DFT results

Si dangling bond (backed by three N) with the Si replaced by P, near the interface of Si3N4 on the polar faces of Al0.25Ga0.75N, 1.0 Å deep in a-Si3N4 on N-face Al0.25Ga0.75N (000-1), interface 2 by HSE06 (remark: one site in one model; this method missed its lab check) => isotropic P-31 hyperfine coupling of the atom with the most spin (charge state +1) 1955.7 MHz